Calculated properties

compound	space group	case	theory	remark	result
InGa5SbAs5	P3m1	under biaxial strain of +2% in the (0001) plane, other dimensions fixed	DFT-PBEsol	-	strain energy 8.399 meV/atom; half-trace of the in-plane stress tensor (compression negative) 2.733 GPa
V2MoO8	-	nanosheet, +0.5% uniaxial strain along the shortest lattice vector	MACE-MPA-0 (machine-learned potential)	-	strain energy 0.152 meV/atom; 2D uniaxial stress σ (positive in tension) 0.313 N/m
BN	F-43m	-2.4% biaxial strain in the (001) plane, other dimensions held	MACE-MPA-0+D3(BJ) (machine-learned potential)	-	strain energy 16.18 meV/atom; half-trace of the in-plane stress tensor (compression negative) -18.85 GPa
W3S4Se2	-	nanosheet, biaxially strained in plane by -1.2%	Stillinger-Weber (force field)	-	strain energy 4.148 meV/atom; average in-plane stress σ2D (+ tensile, − compressive) -1.938 N/m
NbWMo2S8	Cm	+2.4% [010] uniaxial strain, lateral dimensions fixed	PBE+D3(BJ)	-	strain energy 6.048 meV/atom; applied uniaxial stress (σ > 0 for tension) 4.920 GPa
CdZnTe2	P-4m2	under biaxial strain of +1.2% in the (110) plane	bond-order (force field)	-	strain energy 1.868 meV/atom; half-trace of the in-plane stress tensor (compression negative) 0.804 GPa
RbAuSe	Cmcm	under biaxial strain of +3% in the (001) plane	DFT (LDA)	-	strain energy 6.670 meV/atom; half-trace of the in-plane stress tensor (compression negative) 1.102 GPa
3R-MoSSe	-	under biaxial strain of -3% in the (0001) plane	optB88-vdW	-	strain energy 27.15 meV/atom; half-trace of the in-plane stress tensor (compression negative) -7.614 GPa
Zn5S3SeTe	R3m	-1.2% biaxial strain in the (0001) plane	MACE-MPA-0 (machine-learned potential)	-	strain energy 2.358 meV/atom; half-trace of the in-plane stress tensor (compression negative) -1.411 GPa
graphite (carbon)	P63/mmc	under biaxial strain of -0.8% in the (0001) plane	DFT (LDA)	-	strain energy 5.133 meV/atom; half-trace of the in-plane stress tensor (compression negative) -10.87 GPa
Al2PAs	P3m1	-1% uniaxial strain along [0001]	DFT-PBE	-	strain energy 0.987 meV/atom; applied uniaxial stress (σ > 0 for tension) -1.411 GPa
GeSi2N4	P21/m	[010] axis strained uniaxially by -1.6%	GFN1-xTB (tight binding)	-	strain energy 2.909 meV/atom; applied uniaxial stress (σ > 0 for tension) -4.949 GPa
PtPd2NiSi4	Pm	+2% biaxial strain in the (010) plane, other dimensions held	SevenNet-0 (machine-learned potential)	-	strain energy 12.35 meV/atom; half-trace of the in-plane stress tensor (compression negative) 6.571 GPa
tetragonal hafnium dioxide	-	under biaxial strain of +2% in the (110) plane	DFT-r2SCAN	-	strain energy 10.31 meV/atom; half-trace of the in-plane stress tensor (compression negative) 7.990 GPa
AuAgTe4	P2/c	+0.75% uniaxial strain along [010]	PET-OMAD-S+D3(BJ) (machine-learned potential)	doubtful: it relaxed to a cell whose proportions differ from the given one's by over 8%	strain energy 0.168 meV/atom; applied uniaxial stress (σ > 0 for tension) 0.303 GPa
In3GaTe2Se2	P3m1	[1-100] axis strained uniaxially by -1.5%	PBE+D3(BJ)	-	strain energy 1.174 meV/atom; applied uniaxial stress (σ > 0 for tension) -0.817 GPa
CdGeAs2 (cadmium germanium arsenide)	Amm2	under biaxial strain of +1% in the (001) plane	SevenNet-0 (machine-learned potential)	-	strain energy 0.421 meV/atom; half-trace of the in-plane stress tensor (compression negative) 0.256 GPa
SnSiGe2	Pm	[001] axis strained uniaxially by +1%	DFT-PBEsol	-	strain energy 0.861 meV/atom; applied uniaxial stress (σ > 0 for tension) 1.207 GPa
Ti8C5	R-3m	+1.5% [0001] uniaxial strain, lateral dimensions fixed	GFN1-xTB (tight binding)	-	strain energy 3.071 meV/atom; applied uniaxial stress (σ > 0 for tension) 5.061 GPa
Ga2AlP3	P3m1	[11-20]–[1-100] shear strain: +2.4%	GFN1-xTB (tight binding)	-	strain energy 1.634 meV/atom; shearing stress (τ) 0.999 GPa
CaTi2O4	Cmcm	+1.6% uniaxial strain along [010]	PET-OMat-S (machine-learned potential)	-	strain energy 1.899 meV/atom; applied uniaxial stress (σ > 0 for tension) 3.445 GPa
stannite copper cadmium germanium selenide	-	under biaxial strain of -3.6% in the (001) plane	PET-OMAD-S (machine-learned potential)	-	strain energy 12.82 meV/atom; half-trace of the in-plane stress tensor (compression negative) -2.608 GPa
Pd3Nb2Se8	Pbam	under biaxial strain of -3.6% in the (010) plane	DFT-PBE	-	strain energy 13.53 meV/atom; half-trace of the in-plane stress tensor (compression negative) -2.675 GPa
Sr2RuNbO6	P4/mmm	[001] axis strained uniaxially by -2%	SevenNet-0 (machine-learned potential)	-	strain energy 3.214 meV/atom; applied uniaxial stress (σ > 0 for tension) -3.964 GPa